r²SCAN+rVV10 predicts that polar orthorhombic (Pca21) ZrO2 with Ti on 6.25% of the cation sites ((111) film at -3% biaxial strain, one quasi-random Zr30Ti2O64 cell) (remark: not checked against measurements) has a mean static dielectric constant at fixed strain of 25.1, a static dielectric constant normal to the film at fixed strain of 27.2, a tr(ε_∞)/3 of 5.20, an ε_11^S (static, a = long axis) of 21.2, a static dielectric constant along b at fixed strain of 25.7 and a static dielectric constant parallel to the polarization axis c at constant strain of 28.4.
LDA gives Ge-doped tetragonal Hf0.5Zr0.5O2 (P42/nmc) with 6.25% of the cation sites substituted (in-plane lattice fixed to the polar phase's (001) plane at -2% biaxial strain, most stable orientation of this phase, one Hf15Zr15Ge2O64 special quasirandom structure) (remark: the same calculation in r2SCAN+rVV10 missed its lab check) a mean static dielectric constant at fixed strain of 33.6, a zero-frequency out-of-plane permittivity, strain-clamped, with in-plane fourfold axis of 40.9, a smallest principal static relative permittivity, strain-clamped of 21.1, a middle eigenvalue of the static dielectric tensor at fixed strain of 38.0 and a largest eigenvalue of the static dielectric tensor at fixed strain of 41.7.